Simulation summary

Hg2W3MoSe8 (P-3m1) was studied in HSE06, where its calculated Eg^dir equals 0.85 eV.

Within r²SCAN+rVV10, the (10-3) surface of HgZn4Te5 (P21) is found to have a specific surface energy of 0.35 J/m2.

Ti2Nb2In (P4/nmm) was studied in linear response in r²SCAN, where its λ equals 0.87.

Within r²SCAN, beryllium phosphorus nitride (BeP2N4) (I-42d) is found to have an E_f of -0.72 eV atom⁻¹.

Within PBEsol, tetratin triphosphide (Sn4P3) (R-3m) is found to have an average volume per atom of 22.6 Å3/atom.

Within r²SCAN+rVV10, a HfNb3S8(001) slab (P2/m) is found to have a work function φ of 5.72 eV.

Ga4BiSb3 (R3m) was studied in r²SCAN, where its average volume per atom equals 29.6 Å3/atom.

Within HSE06, MgMnB4 (Pbam) (no spin) is found to have an average volume per atom of 8.5 Å3/atom.